Simulation summary

Task: estimate the EAM (force field) result for Pd3Cu3Au2 (Cmmm) (+2% biaxial strain in the (001) plane).
Answer: E_strain 3.386 meV atom⁻¹ and direction-averaged in-plane stress σ_ip (positive for tension) 1.740 GPa

In experiments on unstrained In2Te3 (F-43m), the band gap is 1.2 eV.
Q: What does HSE12 give for In2Te3 (diindium tritelluride) (Cmc21, orthorhombic) (biaxially strained by +0.5% in the (001) plane)?
A: The calculated electronic band gap is 1.00 eV.

Task: estimate the PET-OMat-S (machine-learned potential) result for intermetallic Mo4Ag (I4/m, tetragonal) (remark: without LO-TO splitting).
Answer: highest Γ-point phonon frequency 219 cm⁻¹

Q: What does DFT-r2SCAN give for intermetallic Ni2Ag2In5Bi (P3m1, trigonal)?
A: The formation enthalpy is 0.00 eV/atom.

Task: estimate the DFT-r2SCAN result for lithium tantalum telluride (LiTaTe2) (P63/mmc, hexagonal).
Answer: electron effective mass m* 0.45 m_0

Task: estimate the evGW@r²SCAN result for ordered Bi2Te2Se0.5S0.5 (P2/m, monoclinic).
Answer: calculated electronic band gap 0.70 eV

Task: estimate the OFR2 result for HfRhPtZn (I-4m2).
Answer: formation enthalpy -0.90 eV/atom

Q: What does r²SCAN+D3(BJ) give for Zr2TiPtSe8 (P2/m) (at 4 GPa)?
A: The length of lattice vector a is 6.157 angstrom, the b-axis lattice constant is 3.654 angstrom, the c lattice constant is 11.50 angstrom, the theoretical density is 6.785 g/cm3, the average nearest-neighbor distance is 2.559 angstrom and the d_min(Zr–first shell) is 2.612 angstrom.